PET-MAD, on structures that it relaxed and DFT didn't gives the Ba4OZn (110) surface in P4/nmm (remark: on (110), N next to Ba, H to O) an energy of NH3's fragments side by side by a learned potential, which relaxed the structures of -0.35 eV.